First-principles data

With WC, we obtain for MnCo (R-3m) (remark: not the ground state; doubtful: it includes the strain energy of another functional's geometry) a ΔE relative to the CsCl-type structure of 73.49 meV per atom. With GAM, we obtain for CrFeH (Pmma) a volume per atom of 8 Å^3/atom. Calculations on AlAsGa$_5$P$_5$ (P3m1) with LDA (remark: doubtful: it includes the strain energy of another functional's geometry) yield a ΔE$_f$ of -0.4 eV atom⁻¹. Calculations on AgNbO$_6$W (P$\bar{4}$2$_1$m) with PBEsol (remark: doubtful) yield a harmonic mean of the directional hole effective masses of 3.195 m₀. With PBEsol, we obtain for AsB$_5$P$_2$Sb$_2$ (R3m) (R3m order with 12% unlike pairs) an energy per atom referenced to the R3m-ordered phase with 25% unlike pairs of 0.487 meV per atom. Calculations on Hg$_3$PbTe$_4$ (Pm$\bar{3}$m) with TM yield a ΔE$_f$ of -0.1 eV atom⁻¹. With HLE17, we obtain for Mo$_2$S$_4$Te$_2$V (P3m1) (on the lattice of WMo2S4Te2) a magnetization M of 0.1 μB per atom. Calculations on L12 CrPd3 (Pm-3m) (+0.8% biaxial strain in the (001) plane) with PBEsol+DMFT yield a largest lasting magnetic moment of any d shell in the paramagnetic regime of 4.297 Bohr magnetons and an instantaneous d-shell moment (maximum over sites) of 4.391 Bohr magnetons.